Computed values

TASK gives tetragonal bismuth titanate a median energy of optical excitations of 6.891 eV.

r2SCAN meta-GGA gives MgAg₂F₈ (space group No. 97) (at the lattice parameters of MgCu₂F₈) a median energy of optical excitations of 4.268 eV.

r2SCAN meta-GGA gives Cu2InBSe4 (space group C2) a median energy of optical excitations of 4.525 eV.

r2SCAN meta-GGA gives chalcopyrite-type zinc tin phosphide (-1% (001) biaxial strain) a median energy of optical excitations of 4.364 eV, an E_strained − E_unstrained of 1.751 meV per atom and an average in-plane stress (tensile positive) of -1.211 GPa.

DFT (PBEsol) predicts that CuNbO3 (space group P21/c) (+1.6% biaxial strain in the (100) plane, other dimensions held) has a median energy of optical excitations of 3.091 eV, an E_strained − E_unstrained of 6.204 meV per atom and an average in-plane stress (tensile positive) of 5.903 GPa.

HSE06+BSE gives Sn5Ge3O8 (space group I4mm) a median energy of optical excitations of 4.281 eV.

HSE06 hybrid DFT predicts that ordered MgS₀.₂₅Se₀.₅Te₀.₂₅ (space group No. 42) has a median energy of optical excitations of 7.036 eV.

r2SCAN meta-GGA predicts that ScBiO4 (space group Cmmm) (-0.5% biaxial strain in the (010) plane) has a median energy of optical excitations of 6.731 eV, an E_strained − E_unstrained of 1.090 meV per atom and an average in-plane stress (tensile positive) of -2.367 GPa.

TM predicts that γ-silicon nitride (space group No. 227) (+3% (111) biaxial strain) has a median energy of optical excitations of 9.654 eV, an E_strained − E_unstrained of 35.46 meV per atom and an average in-plane stress (tensile positive) of 21.96 GPa.

DFT (PBEsol) predicts that InS (indium monosulfide) (space group No. 58) (+1.12% [010]/[100] shear strain) has a median energy of optical excitations of 3.753 eV, an E_strained − E_unstrained of 0.293 meV per atom and a tangential stress of 0.373 GPa.

r2SCAN meta-GGA gives ordered In₀.₆Al₀.₄P₀.₂Sb₀.₈ (space group No. 5) a median energy of optical excitations of 3.545 eV.

DFT (PBEsol) predicts that CaTiP₂O₈ (space group No. 12) (+2.4% (100) biaxial strain) has a median energy of optical excitations of 7.943 eV, an E_strained − E_unstrained of 7.501 meV per atom and an average in-plane stress (tensile positive) of 4.269 GPa.

TASK gives Lu2O3 (space group Cmcm) a median energy of optical excitations of 10.90 eV.

MS0 gives anatase (titanium dioxide) a median energy of optical excitations of 6.087 eV.

DFT (PBEsol) gives LaBiIn₂O₆ (space group No. 31) (-1% (010) biaxial strain) a median energy of optical excitations of 6.397 eV, an E_strained − E_unstrained of 1.942 meV per atom and an average in-plane stress (tensile positive) of -2.061 GPa.

HSE06+BSE gives Sr₂TeI₂ (space group No. 164) a median energy of optical excitations of 5.574 eV.